Simulation summary

Calculations on Ti2RuSi2 (space group #127) with r2SCAN meta-GGA yield a DOS within ~0.2 eV of EF of 0.551 states/eV per atom.